Simulation summary

PBE predicts that the neutral v_N defect in In₂GaAlN₄ (I4̄) (32-atom simulation cell, with respect to the elemental phases) has a formation energy of 2.4 eV.